Simulation summary

formula & symmetry & system & functional & remark & result & measured \\
\hline
w-BN (112̄0) surface & P6₃mc & 3.8 Å film & non-SCC DFTB+LJ (tight binding) & - & theoretical band gap 3.69 eV & bulk BN (phase not stated): band gap 5.9 eV (298 K) \\
TiSeTe & P-6m2 & Sb substituting for Te, 1 in 8 & rev-vdW-DF2 & - & substitution energy 0.99 eV & - \\
NiVSi & F4̄3m & neutral vanadium interstitial, 24-atom cell & DFT (PBE) & - & density of states within about 0.4 eV of the Fermi level 1.063 states/eV per atom; spin polarisation near the Fermi level 40.48 %; net spin moment of the cell 5.721 μB; largest spin moment on one atom 1.033 μB & - \\
CuAl2-type RhZr₂ (101) surface & - & 10.5 Å film & DFT (r2SCAN) & - & theoretical band gap 0.00 eV & bulk RhZr2 (I4/mcm): band gap 0 eV (a metal, no gap) \\
Mg₂GeSiN₄ & Pc & neutral Ge_Mg (site 2 of 2), 32-atom cell, from the pure elements & DFT (PBE) & - & formation energy 4.06 eV & - \\
CdCl₂ & P4̄m2 & two-dimensional (2D) nanosheet, 1 layer & HSE06@PBE & - & ionization potential 8.96 eV & - \\
WZr₂Hf₂C₅ & R3̄m & - & PET-OMAD-S (machine-learned potential) & - & bulk modulus 249 GPa & - \\
rock-salt LaSb & Fm3̄m & - & DFT (r2SCAN) & - & density of states within about 0.2 eV of the Fermi level 0.092 states/eV per atom & - \\
GeP & - & two-dimensional (2D) nanosheet & DFT (PBE) & - & electron affinity 4.06 eV & - \\
Si2CGe & P3m1 & B substituting for C, 1 in 9 & vdW-DF-cx & doubtful: it includes the strain energy of another functional's geometry & substitution energy -1.54 eV & - \\
zinc-blende GaN (110) surface & F4̄3m & 7.9 Å film & DFT (r2SCAN) & - & ionization potential 6.03 eV & GaN (P63mc): ionisation energy 7.5 eV (p-type; sum of electron affinity and band gap) \\
AlB3N4 & Pm & neutral N vacancy (site 1 of 4), 32-atom cell, from the pure elements & vdW-DF-C09 & doubtful: it includes the strain energy of another functional's geometry & formation energy 7.01 eV & - \\
wolframite-type ScTaO4 & P2/c & neutral Sc vacancy, 24-atom cell, from the pure elements & DFT (r2SCAN) & - & formation energy 15.50 eV & - \\
TaW2CN2 & Amm2 & (010) surface, 4.4 Å film & DFT (PBE) & - & surface energy 2.71 J/m² & - \\
InBiSe₃ & - & Ga_In in a sheet, under -0.8% of biaxial strain in its plane, 1 in 7 & HSE06+D3(BJ)-ATM & - & theoretical widest gap near the Fermi level 1.739 eV; theoretical gap between filled and empty levels 1.739 eV & - \\
Pb5Se3Te2 & C2/m & (100) surface, 6.5 Å film & PW91 & - & theoretical band gap 0.36 eV & - \\
SnSi₅ & P2₁/m & neutral v_Si (site 3 of 5), 24-atom cell, Sn-rich & DFT (LDA) & doubtful: it includes the strain energy of another functional's geometry & formation energy 2.56 eV & - \\
NiRb₂Te₂ (010) surface & Immm & 12.3 Å film & DFT (PBE) & - & mean distance to the nearest neighbour 2.970 Å; distance between the film's outermost nuclei 11.24 Å; shortest distance between two atoms 2.566 Å & - \\
CoCu & P-6m2 & (11-20) surface, 6.1 Å film & DFT (PBE) & - & net magnetic moment 0.85 μB per atom & - \\
VHfS₄ & P2/m & - & PBE+D3(BJ) & - & volume 18.8 Å³ per atom & - \\
Mn₃Ca₂O₈ & C2/m & Cr_Mn (site 2 of 2), 1 in 6 & DFT (PBEsol) & - & substitution energy -0.45 eV & - \\
Pb₃GeSe₄ & - & two-dimensional (2D) nanosheet & vdW-DF-cx & doubtful & ionization potential 4.36 eV & - \\
MgSiO₃ (100) surface & C2/m & 6.3 Å film & DFT (PBE) & - & ionization potential 7.71 eV & - \\
double perovskite MoZnBa₂O₆ & - & N_O, 1 in 24 & DFT (PBEsol) & - & substitution energy 4.70 eV & - \\
NbP & I41md & neutral Nb vacancy, 36-atom cell, P-rich & DFT (r2SCAN) & doubtful & formation energy 2.48 eV & - \\
NiPdSi₂ (100) surface & P2₁ & 4.5 Å film & DFT (PBE) & - & density of states within about 0.2 eV of the Fermi level 0.439 states/eV per atom & - \\
AlWN₂ (112̄0) surface & P3m1 & 4.5 Å film & vdW-DF-C09 & doubtful: it includes the strain energy of another functional's geometry & surface energy 2.06 J/m² & - \\
TaN & - & (11-20) film, about 10 Å thick, with Mo for the outermost Ta & DFT (PBE) & - & work function 4.44 eV & - \\
Heusler-type Mn₃Si (110) surface & - & 7.9 Å film & RPBE & - & work function 4.48 eV & - \\
CoSbS (001) surface & P2₁3 & 11.7 Å film & DFT (PBE) & - & surface energy 0.84 J/m² & - \\
CuP2 & P21/c & (001) surface, 3.4 Å film & PET-OMAD-S (machine-learned potential) & - & surface energy 1.01 J/m² & - \\
HfZr2O6 & C2 & - & HSE06@PBE & - & theoretical band gap 6.11 eV & - \\